DFT (LDA) gives a neutral yttrium vacancy (V_{Y}) (next to 3 Sc and 9 Y) in Y3Sc2 in R-3m, rhombohedral (Y-rich case, periodic cell with 35 atoms) (remark: doubtful: it includes the strain energy of another functional's geometry) a defect formation energy of 2.03 eV.

SCAN gives a neutral tellurium interstitial (Te_{i}) in ordered PbS0.75Te0.25 in Pm, monoclinic (32-atom simulation cell, with respect to the elemental phases) (remark: doubtful: it includes the strain energy of another functional's geometry) a defect formation energy of 1.88 eV.

OFR2 predicts that a neutral niobium antisite on the gallium site (Nb_{Ga}) in TiNbGaC in P-3m1, trigonal (32-atom simulation cell, with respect to the elemental phases) (remark: doubtful: it includes the strain energy of another functional's geometry) has a defect formation energy of 1.77 eV.

DFT-PBEsol predicts that a neutral platinum antisite on the molybdenum site (Pt_{Mo}) in MoPt3 in P4/mmm, tetragonal (Mo-rich case, periodic cell with 36 atoms) (remark: doubtful) has a defect formation energy of 1.10 eV.

DFT (r2SCAN) predicts that a neutral rubidium vacancy (V_{Rb}) in RbMg4Bi3 in P4/mmm, tetragonal (32-atom simulation cell, with respect to the elemental phases) has a defect formation energy of 2.58 eV.

DFT (LDA) gives a neutral O interstitial in In7GaSe6S2 in Pm (32-atom cell, from the pure elements) (remark: doubtful: it includes the strain energy of another functional's geometry) a defect formation energy of -2.56 eV.

MACE-MPA-0 (machine-learned potential) predicts that a neutral cadmium antisite on the zinc site (Cd_{Zn}) (site 1 of 2) in CdZn5O6 in P31m, trigonal (36-atom simulation cell, with respect to the elemental phases) has a defect formation energy of 1.20 eV.

DFT (r2SCAN) predicts that a neutral niobium antisite on the tungsten site (Nb_{W}) (site 2 of 3) in ordered Ta0.2Nb0.8W in P4/mmm, tetragonal (40-atom simulation cell, with respect to the elemental phases) has a defect formation energy of 0.18 eV.

DFT-PBEsol gives a neutral chlorine vacancy (V_{Cl}) in Rb2MnHgCl6 in R-3, rhombohedral (30-atom simulation cell, with respect to the elemental phases) (remark: not the ground state) a defect formation energy of 1.51 eV.

hybrid DFT (HSE06) gives a neutral selenium vacancy (V_{Se}) (site 1 of 6) in Ge8SSe6Te in P1, triclinic (32-atom simulation cell, with respect to the elemental phases) (remark: doubtful: it includes the strain energy of another functional's geometry) a defect formation energy of 1.73 eV.

DFT-PBEsol gives a neutral titanium antisite on the tantalum site (Ti_{Ta}) (next to 5 Si, 6 Ta and 4 Ti) in Ti5Ta5Si6 in Amm2, orthorhombic (32-atom simulation cell, with respect to the elemental phases) a defect formation energy of -0.24 eV.

DFT (r2SCAN) predicts that a neutral Ag vacancy (site 2 of 5) in Ag12CuIn3 in P4/mmm (32-atom cell, from the pure elements) has a defect formation energy of 0.63 eV.

optB88-vdW gives a neutral aluminum vacancy (V_{Al}) (next to 8 Al, 2 Mo and 2 Ti) in TiWMoAl9 in Fmm2, orthorhombic (36-atom simulation cell, with respect to the elemental phases) (remark: doubtful: it includes the strain energy of another functional's geometry) a defect formation energy of 1.06 eV.

DFT (r2SCAN) predicts that a neutral platinum vacancy (V_{Pt}) (site 1 of 3) in Sr2CaPt4Ga3 in P-4m2, tetragonal (30-atom simulation cell, with respect to the elemental phases) has a defect formation energy of 1.61 eV.

r2SCAN+SOC gives a neutral tantalum vacancy (V_{Ta}) (next to 1 Al and 13 Ta) in Ta8Al in I4/mmm, tetragonal (Al-rich case, periodic cell with 27 atoms) (remark: doubtful: it includes the strain energy of another functional's geometry) a defect formation energy of 2.98 eV.

MACE-MPA-0 (machine-learned potential) gives a neutral barium antisite on the platinum site (Ba_{Pt}) (6-fold site) in Ba3Pt7Sn2 in C2/m, monoclinic (36-atom simulation cell, with respect to the elemental phases) a defect formation energy of 2.42 eV.

r2SCAN+rVV10+SOC gives a neutral zinc vacancy (V_{Zn}) in YRh2Zn3 in P6/mmm, hexagonal (36-atom simulation cell, with respect to the elemental phases) (remark: doubtful: it includes the strain energy of another functional's geometry) a defect formation energy of 2.10 eV.

DFT (r2SCAN) gives a neutral iron antisite on the silicon site (Fe_{Si}) in FeAlSi in I4mm, tetragonal (27-atom simulation cell, with respect to the elemental phases) a defect formation energy of 0.11 eV.

SevenNet-l3i5 (machine-learned potential) predicts that a neutral antimony antisite on the indium site (Sb_{In}) (site 4 of 5) in In5SnSb3Te in P1, triclinic (30-atom simulation cell, with respect to the elemental phases) has a defect formation energy of 1.00 eV.

r2SCAN+SOC gives a neutral gallium vacancy (V_{Ga}) in Sc3Rh4Ga in R-3m, rhombohedral (32-atom simulation cell, with respect to the elemental phases) a defect formation energy of 3.08 eV.

DFT-PBEsol predicts that a neutral calcium interstitial (Ca_{i}) in Cs4CaF5 in I4/m, tetragonal (30-atom simulation cell, with respect to the elemental phases) has a defect formation energy of 2.20 eV.

r2SCAN+rVV10 predicts that a neutral zinc vacancy (V_{Zn}) (site 2 of 2) in NiCu7Zn4 in P-1, triclinic (24-atom simulation cell, with respect to the elemental phases) has a defect formation energy of 1.37 eV.

r2SCAN+SOC predicts that a neutral Pt vacancy (12-fold site) in Sc2Pt3CuSi4 in P-4m2 (40-atom cell, from the pure elements) has a defect formation energy of 2.66 eV.

hybrid DFT (HSE06) predicts that a neutral Te-on-Zn antisite (site 4 of 6) in Zn6S4SeTe in Cm (36-atom cell, from the pure elements) has a defect formation energy of 4.32 eV.

DFT-PBEsol predicts that a neutral Co vacancy in Co2Ga2Sn in P-3m1 (30-atom cell, from the pure elements) has a defect formation energy of 0.25 eV.

OFR2 predicts that a neutral scandium antisite on the silver site (Sc_{Ag}) (next to 11 Ag and 1 Sc) in ScAg8 in I4/mmm, tetragonal (Ag-rich case, periodic cell with 27 atoms) (remark: doubtful: it includes the strain energy of another functional's geometry) has a defect formation energy of -0.01 eV.

DFT (r2SCAN) predicts that a neutral calcium antisite on the magnesium site (Ca_{Mg}) (site 3 of 3) in CaMg5Sc4 in P4/mmm, tetragonal (40-atom simulation cell, with respect to the elemental phases) has a defect formation energy of 1.12 eV.

hybrid DFT (HSE06) predicts that a neutral gold vacancy (V_{Au}) in CaAu2Si2 in I4/mmm, tetragonal (25-atom simulation cell, with respect to the elemental phases) (remark: doubtful: it includes the strain energy of another functional's geometry) has a defect formation energy of 1.11 eV.

DFT-PBEsol predicts that a neutral tantalum vacancy (V_{Ta}) (next to 6 Mo, 2 Nb and 6 Ta) in Ta4NbMo3 in Pmmm, orthorhombic (32-atom simulation cell, with respect to the elemental phases) has a defect formation energy of 4.24 eV.

MACE-MPA-0 (machine-learned potential) gives a neutral oxygen vacancy (V_{O}) in SrPt2O6 in P-31m, trigonal (27-atom simulation cell, with respect to the elemental phases) a defect formation energy of 2.38 eV.

MS1 predicts that a neutral palladium antisite on the silver site (Pd_{Ag}) (site 1 of 3) in Pd2Ag5 in C2/m, monoclinic (Ag-rich case, periodic cell with 28 atoms) (remark: doubtful: it includes the strain energy of another functional's geometry) has a defect formation energy of 0.12 eV.

DFT-PBEsol predicts that a neutral tungsten vacancy (V_{W}) (site 1 of 3) in Nb3W3Mo in Cm, monoclinic (28-atom simulation cell, with respect to the elemental phases) has a defect formation energy of 3.92 eV.